formula & space group & case & method & remark & result \\
\hline
diamond cubic silicon & Fd-3m, No. 227 & Cd substitutional, charge -1, spin 1/2, about Cs symmetry, nucleus: Si with 3 Si at 2.32 to 2.33 Å and 1 Cd at 2.61 Å, with the most spin & PBEsol on HSE06 geometries & sensitive to the k-mesh; the isotropic part lacks core polarization & ²⁹Si isotropic hyperfine coupling constant -83.0 MHz; ²⁹Si anisotropic hyperfine parameter b (with A∥ = a + 2b) -31.0 MHz \\
TiO2 in the rutile structure with Ti partially replaced by Al and V (1 and 1, respectively, in 8 formula units) & - & lowest arrangement found, stress-free, space group P1, the ideal rutile cell's axes a ≤ b & GGA-PBEsol & not checked against measurements & a-axis length 4.582 Å; b 4.585 Å; c lattice parameter 2.917 Å; volume per formula unit 30.64 Å³; max. cell-angle deviation from 90° 1.0 ° \\
InGaZnO4 in the amorphous state & - & O atom (neighbours Zn at 1.87 Å (which has 4 O), Zn at 1.92 Å (4 O), Zn at 1.94 Å (4 O), Zn at 2.14 Å (5 O); 2.47 Å from the defect) at interstitial H (charge -1; as H on metal; nearest metals Zn at 1.7 Å, Zn at 1.7 Å, Zn at 2.6 Å, Zn at 2.8 Å and Zn at 3.3 Å) & LAK ΔSCF on r2SCAN geometries & not checked against measurements; a learned potential made the glass; usually not the lowest form at this charge; includes a lasting rearrangement of the glass; without the cell's charged background, about 0.2 eV higher per unit of positive charge & ΔBE(O 1s) relative to the O mean in the defect-free film -0.71 eV \\
reaction Rh(acac)(cod)* → Rh(cod)* + acac* on Rh(111) precovered with 5.1 H per nm² & - & 1.57 nm² cell, acac: acetylacetonate, cod: 1,5-cyclooctadiene & harmonic transition-state theory on rev-vdW-DF2 & this method missed its lab check on clean surfaces' barriers; DFT didn't follow the whole path; an earlier saddle may be higher; may be too fast, as any rise to the separated fragments isn't counted & log10 of the forward rate coefficient in s⁻¹ at 200 °C 10.1; log10 of the forward rate coefficient in s⁻¹ at 300 °C 10.7; log10 of the forward rate coefficient in s⁻¹ at 400 °C 11.2; log10 of the unblocked reaction probability per gas-surface encounter at 300 °C (no blocking by the layer) 0.0 \\
alpha-gallium(III) nitride & - & complex of a Ga vacancy and H in an interstitial position, charge -2, atom: N with 1 H at 1.04 Å and 3 Ga at 1.94 to 1.95 Å, 1.0 Å from the defect & PBEsol ΔSCF on r2SCAN geometries & such values missed their lab check & change in nitrogen 1s binding energy from its perfect-crystal value -0.17 eV \\
interstitial H in a non-crystalline In-Ga-Zn mixed oxide (In:Ga:Zn = 4:1:1 by moles of metal) & - & mean over 10 sites with 1 In + 1 Zn around the site, Fermi level at the conduction band minimum, against ½H2 & HSE06 & a learned potential made the glass; not checked against measurements & formation energy in charge state -1 (hydride configurations only for charge -1) 1.32 eV \\
adsorbed SiH2I2 on β-Si3N4(0001) with surface densities of 6.0 nm⁻² OH and 6.0 nm⁻² NH & - & coverage 0.67 per nm², intact & r2SCAN+rVV10 & the surface is metastable, as it has a lower form & total Bader charge summed over the adsorbate atoms, net of nuclear charge 0.05 e; vacuum level shift upon adsorption -0.08 eV \\
gaseous Ir(hfac)(cod)⁻ & - & doublet, anion of: (1,5-cyclooctadiene)(hexafluoroacetylacetonato)iridium & ωB97X-D3(BJ) & - & ZPE 6.808 eV \\
reaction MoO2(acac)2* + O* → MoO2(acac)* + CH3C(O)2CHC(CH3)O* on Mo(111) & - & acac: acetylacetonate & harmonic transition-state theory on RPBE//rev-vdW-DF2 & the saddle is only one stage's, and another may be higher; the barrier may be too low, as DFT didn't follow the whole path; DFT didn't follow the whole path & log10 of the forward rate coefficient in s⁻¹ per surface site at 200 °C, for unit coverages of the reactants 1.4; log10 of the forward rate coefficient in s⁻¹ per surface site at 300 °C, for unit coverages of the reactants 3.3; log10 of the forward rate coefficient in s⁻¹ per surface site at 400 °C, for unit coverages of the reactants 4.7; log10 of the backward rate constant in site⁻¹ s⁻¹ at 300 °C and unit coverages 0.6 \\
elementary step SiClN(CH3)2* → N(CH3)2* + SiCl* on Ni-terminated δ-phase Ni2Si(100) (b < a < c setting) & - & - & RPBE//rev-vdW-DF2 & not checked against measurements & surface reaction energy ΔE, each adsorbate in its own cell 0.23 eV \\
isolated Mo adatom on Ta(110) with 25% Si in the top layer & - & - & r2SCAN+rVV10 & the added element's arrangement is assumed & ΔE for adatom–surface atom exchange -0.626 eV \\
zinc blende indium(III) phosphide & - & Li substituting for In, net spin 1 μB at charge -1 and 0 μB at charge -2 & HISS & this method missed its lab check & charge-state transition level (1-/2-) referenced to the VBM 0.53 eV; charge-state transition level (1-/2-) under the CBM 1.20 eV \\
near-interface Ga dangling bond backed by three N, SiO2 on the polar faces of GaN & - & 0.6 Å into the GaN from interface 1, the Ga face, (0001), of GaN against SiO2 & TASK & one site in one model; shallow levels aren't counted & equilibrium charge state with EF = E_VBM of GaN 1 e; stable charge state at the CBM of GaN 0.00 e \\
aqueous complex formation ([Pb(H2O)6]^2+ + NO3^- = [Pb(NO3)(H2O)4]^+ + 2 H2O) & - & ligand, in any protonation state: nitrate & LC-ωPBE-D3(BJ)/SMD//B3LYP-D4 with no outer waters & the same calculation in ωB97M-V/SMD missed its lab check; the method's mean absolute error on like measurements is 8.8 log units & base-10 logarithm of the binding constant K at 25 °C 0.9 \\
amorphous In-Ga-Zn oxide (In:Ga:Zn = 3:2:1) & - & O atom (bonded to 1 In, 1 Ga and 1 Zn at 1.79 to 2.05 Å), defect-free, quenched sample 2 & LAK on r2SCAN geometries & such values missed their lab check; a learned potential made the glass & ¹⁷O quadrupole coupling constant (C_Q) 4.87 MHz \\
amorphous indium gallium zinc oxide with an atomic ratio of In:Ga:Zn = 1:3:2 & - & In atom (neighbours O at 2.04, 2.05, 2.09 and 2.09 Å; nearest metal Ga at 2.83 Å; 4.62 Å from the defect) at an O vacancy holding one H (charge 0; as H on metal; the missing O was bonded to 2 Ga and 1 Zn; nearest metals Ga at 1.7 Å, Zn at 2.0 Å, Ga at 2.8 Å, Ga at 3.3 Å and Ga at 3.3 Å) & LAK on r2SCAN geometries & a learned potential made the glass; it may ionize in a larger cell; this form is never the stable one in HSE06 & s-orbital spin population in the atom's PAW sphere 0.006 electrons; atomic p spin population (PAW sphere) 0.000 electrons; l = 2 spin population in the atom's PAW augmentation sphere 0.004 electrons \\
NH* → H* + N* dissociation on Si-terminated RhSi(011) (MnP type, axes b < a < c) & - & - & rev-vdW-DF2 & this method missed its lab check & reaction barrier measured from the adsorbed reactant 1.62 eV \\
asymmetric 48.2° grain boundary (5 -7 1)/(-1 -1 1) (Σ15) in L12 Al3Sc & - & - & LAK + Landauer transport & the same calculation in r2SCAN missed its lab check on pure metals' clean boundaries & Sharvin-corrected specific resistance 1.99 fΩ m²; average probability that an electron coming from the (5 -7 1) grain is reflected 53.5 %; average probability that an electron coming from the (-1 -1 1) grain is reflected 51.5 %; Landauer conductance per unit cross-sectional area 0.2635 ×10¹⁵ S/m² \\
I4/mmm Pt2Si(112) roughened by a half-monolayer strip of its own atoms between two straight steps & - & steps about 11.2 Å apart, 91 Å² surface cell & r2SCAN + Boltzmann transport & this method missed its lab check on pure metals & 1 − p, with p the Fuchs specularity parameter (0 for specular reflection) 0.905; excess resistivity × film thickness per surface, thick-film limit, mean over current directions 27.14 μΩ cm nm; Δρ∥·t per surface in the large-thickness limit (current parallel to the steps, along [11-1]) 19.87 μΩ cm nm; (ρ − ρ_bulk)·t per surface of a thick film (current along [1-10], ⊥ steps) 34.36 μΩ cm nm \\
hydroxylated monoclinic HfO2(-111), with 2.3 terminal OH and 2.3 bridging OH per nm², after replacing 1.5 OH per nm² by F & - & 1.31 nm² cell & rev-vdW-DF2//r2SCAN+rVV10 & - & vacuum-level shift ΔE_vac from the unmodified surface, with the slab-interior potential as reference 0.17 eV \\
thermal ALD of TiSi2 on Si-terminated C54 TiSi2(111) using TiCl4 followed by SiH3N(CH3)2 & - & doses: 10 Pa for 2 s then 100 Pa for 10 s, with 5 s purges & a mean-field microkinetic model on rev-vdW-DF2 (worse than guessing on published processes) & this model missed its lab check; some by-products' volatility is assumed; saturation is unsure, as dense layers rebuild the surface; no growth of TiSi2, with solid C favoured; that may be false, as this functional puts deposition too far uphill & net per-cycle Si growth at 400 °C 0.084 atoms/nm²; net per-cycle Ti growth at 400 °C 0.042 atoms/nm² \\
zincite (zinc(II) oxide) & - & complex of N substituting for O and N substituting for O, charge -1, spin 1/2, about Cs symmetry, nucleus: Zn with 1 N at 1.93 Å and 3 O at 2.00 to 2.01 Å, 1.93 Å from the atom with the most spin, mean of 2 alike & HSE06 & the isotropic part lacks core polarization & ⁶⁷Zn isotropic hyperfine interaction A_iso -16.1 MHz; ⁶⁷Zn anisotropic hyperfine constant b (A∥ = a + 2b) -1.11 MHz \\
(101) symmetric tilt grain boundary about the [010] axis in θ-CuAl2, with Cl replacing Al & - & 1.08 solute atoms per nm² & RPBE & not checked against measurements; a lower structure of the clean boundary exists & segregation energy at the most favourable site relative to the corresponding bulk CuAl2 site, negative if bound -1.04 eV \\
bare NiSi(010), in the setting Pnma, whose b is the shortest axis & - & surface Si atom (bonded to 4 Ni and Si, and to Si of the adsorbate; 0.2 Å above the adsorbate-free surface's top heavy atom) beside reacted SiMe3F (split into C3H9Si (on Si) and F (on Si)), coverage 0.89 per nm² & PBEsol ΔSCF on r2SCAN+rVV10 geometries & its lab check passed, but had no case like this; the thin slab distorts; the surface is metastable, as it has a lower form; other products may be lower & Si 2p3/2 binding energy (referenced to the Fermi level, calibrated to one measured line) 99.14 eV; Si 2p3/2 BE shift from the substrate signal -0.62 eV \\
Ru2Si & Pnma & free-standing 0.45 nm diameter [010] nanowire, 5 atoms per repeat, as Ru3Si2 & PBEsol on rescaled r2SCAN geometries & - & electronic density of states at the Fermi energy, N(EF) 0.646 states/(eV atom) \\
Ge dangling bond with two Ge back bonds and one O back bond near the Ge(001)/GeO2 interface after F addition & - & 0.8 Å into the Ge from interface 1 & HSE06 & one site in one model; the site was built around H, so may be tight; a lower structure may be missing; not checked against measurements & Eb(F) at constant q = 0 (vs. free F atom, Eb > 0 means bound) 4.52 eV; BE relative to gas-phase atomic F (EF − EV = 0 in Ge, positive = favorable binding) 4.52 eV; BE relative to gas-phase atomic F (EF = (EC + EV)/2 of Ge, positive = favorable binding) 4.44 eV; binding energy referenced to a single F atom in vacuum (n-type limit with EF at the Ge CBM, positive for exothermic binding) 4.10 eV \\
octamethylcyclotetrasiloxane adsorbed on bare Cu(111) & - & coverage 0.67 per nm², intact & r2SCAN+rVV10 & - & total Bader charge summed over the adsorbate atoms, net of nuclear charge -0.06 e; ΔΦ_ads -0.54 eV \\
amorphous Al2O3 with 7.2 OH per nm² & - & reaction HfCpCl3 → Hf(C5H5)Cl2* + Cl* (with one of the surface's OH pulled off it and onto the Hf in the product's settled form; HfCpCl3 = trichloro(cyclopentadienyl)hafnium), 1.11 nm² cell & rev-vdW-DF2//r2SCAN+rVV10 & r2SCAN+rVV10 missed its lab check on barriers; includes a surface proton's move; one patch of a glass that a learned potential made; other bonds change too; the saddle may be that of another motion; the slab has a lower form & activation barrier from the adsorbed state 0.91 eV \\
reaction MoH(Cp)* → MoH* + (Cp)* on Si-terminated Mo3Si(110) & - & - & RPBE//rev-vdW-DF2 & this method puts whole depositions too far uphill & surface reaction energy ΔE, each adsorbate in its own cell 2.03 eV \\
coherent epitaxial Fe layer on an fcc Co(111) substrate & - & - & r2SCAN+rVV10 & - & algebraically smaller principal coherency strain vs the film's own bcc (110) (tensile positive, compressive negative) -13.2 %; ε_max, principal misfit strain referenced to the film's own bcc (110) (tensile positive) 6.3 %; epitaxial strain relative to fcc (111) at the same volume per atom (positive = tensile) -2.6 % \\
5-layer stack of WS2 in AbA BcB AbA BaB CbC stacking & - & sites lettered from the bottom, anions in capitals & rev-vdW-DF2 & not checked against measurements & a (fixed at the monolayer value) 3.170 Å; binding energy per interface between layers 22.63 meV/Å^2; electrostatic potential step Δφ across the slab (vacuum above minus below) 61.2 mV; OOP 2D polarization (positive when pointing up) 0.542 pC/m \\
4H-silicon carbide & - & Cr in an interstitial position & r²SCAN & a lower state may be missing & number of singly occupied orbitals in the +3 charge state 3; number of singly occupied orbitals in the +2 charge state 2; number of singly occupied orbitals in the +1 charge state 1; number of singly occupied orbitals in the 0 charge state 0.0; Cr local moment for q = +3 (PAW sphere) 2.17 μB; Cr local moment for q = +2 (PAW sphere) 1.48 μB \\